Calculated properties

| Compound | Space group | Theory | Result |
|---|---|---|---|
| cubic Lu-Zn compound Lu₆Zn₂₃ | Fm3̄m | DFT (r2SCAN) | interband ε2 (0.5 eV) 64; interband ε2 (0.75 eV) 50; interband ε2 (1 eV) 50; interband ε2 (1.25 eV) 45; interband ε2 (1.5 eV) 41; interband ε2 (2 eV) 24 |
| CaLa3Cu2 | Pmc21 | DFT (r2SCAN) | colour CIELAB (L*) 83; colour CIELAB (a*) -4; colour CIELAB (b*) 11; colour CIELAB (C*) 11 |
| Zr2Ir2Zn | Immm | DFT (r2SCAN) | mean Bader basin volume (Zr) 13.9 Å³; mean Bader basin volume (Ir) 23.9 Å³; mean Bader basin volume (Zn) 13.8 Å³ |
| monoclinic potassium sodium molybdenum sulfide KNaMoS₄ | P2₁/m | r2SCAN+rVV10 | nearest neighbours (Mo–S) 2.17 Å; nearest neighbours (Na–S) 2.91 Å; nearest neighbours (K–S) 3.17 Å |
| orthorhombic Ba2 Co1 Cu2 O7 Y1 | Pmmm | r2SCAN+U | quadrupole coupling size (Co) 120 MHz; highest NQR line (Co) 24.7 MHz |
| monoclinic Ti-Pd-Au compound Ti₂PdAu₆ | C2/m | DFT (r2SCAN) | largest spin moment within a sphere 0.68 μB |
| orthorhombic Al1 Ba2 Sb1 Te5 | Cmc2₁ | r2SCAN+rVV10 | bulk over shear modulus 2.43; longitudinal sound speed 3.08 km/s; transverse sound speed 1.59 km/s; mean sound speed 1.78 km/s; Debye temperature 161 K; minimum lattice thermal conductivity 0.32 W/(m K) |
| rhombohedral potassium plutonium chloride K₃PuCl₆ | R3̄ | r2SCAN+rVV10 | energy above hull 54 meV/atom; cohesive energy 3.80 eV/atom; density 2.81 g/cm³; formation energy with spin-orbit coupling -2.359 eV/atom |
| tetragonal strontium rhodium phosphide SrRh₂P₄ | I4/mmm | DFT (r2SCAN) | volume 18.4 Å³ per atom |
| Sr3ZnTa2O9 | P-3m1 | DFT (r2SCAN) | elastic constant (C11) 269 GPa; elastic constant (C12) 112 GPa; elastic constant (C13) 103 GPa; elastic constant (C33) 284 GPa; elastic constant (C44) 61.1 GPa; elastic constant (C14) 15.0 GPa |
| tetragonal Co2 Ir1 Pt1 Ti2 Zn2 | P4̄m2 | DFT (r2SCAN) | states at the Fermi level per eV per atom of its element (Ti 3d) 0.48; states at the Fermi level per eV per atom of its element (Co 3d) 0.25; states at the Fermi level per eV per atom of its element (Ir 5d) 0.27; states at the Fermi level per eV per atom of its element (Pt 5d) 0.11; states at the Fermi level per eV per atom of its element (Zn 3d) 0.010 |
| Y3GaO | Pm-3m | DFT (r2SCAN) | electrons per atom (filled shells, O 2p) 4.8; band centre from the Fermi level (filled shells, O 2p) -6.83 eV |